First-principles data

We ran r²SCAN on BaSrH₃Br in P3m1, trigonal and found that its calculated band gap is 2.60 eV. When Er₂Mo₂C₃ in C2/m, monoclinic is calculated with r²SCAN (remark: 4f levels left out), the calculated band gap is 0.00 eV. When PbTbCuSe₃ in Pnma, orthorhombic is calculated with HSE06 (remark: 4f levels left out), the calculated band gap is 2.11 eV. When Na₅GdMo₄O₁₆ in I4₁/a, tetragonal is calculated with HSE06, the calculated band gap is 5.41 eV. We ran HSE06 on CaMn₂O₄ in P1̄, triclinic and found that its calculated band gap is 3.53 eV. We ran HSE06 on Ba₃MgUS₆ in R3̄c, rhombohedral and found that its calculated band gap is 2.29 eV. We ran HSE06 on La₈Te₄SeS₃ in R3̄m, rhombohedral and found that its calculated band gap is 0.00 eV. When TlZrS₂F in P2₁/m, monoclinic is calculated with HSE06, the calculated band gap is 1.90 eV. When C₇H₃Br₂NO in P1̄, triclinic is calculated with HSE06, the calculated band gap is 4.28 eV. When MgInCr₄Se₈ in F4̄3m, cubic is calculated with HSE06, the calculated band gap is 0.00 eV. When MgAu₁₄Sn in Amm2, orthorhombic is calculated with r²SCAN, the calculated band gap is 0.00 eV. We ran HSE06 on Cs₄SeS in P4/mmm, tetragonal and found that its calculated band gap is 2.80 eV. We ran HSE06 on CaAcOsO₆ in P312, trigonal and found that its calculated band gap is 0.75 eV. We ran r²SCAN on MgPt in Pm-3m and found that its calculated band gap is 0.00 eV. We ran HSE06 on LiPbTiF6 in Cc and found that its calculated band gap is 3.29 eV. We ran HSE06 on AgCoIrF₆ in P3̄1c, trigonal and found that its calculated band gap is 3.82 eV.